Calculated properties

A15 Mo3Pt [Pm-3n], (100) surface, ending in Mo over Mo2Pt by r²SCAN -> vacuum work function 4.10 eV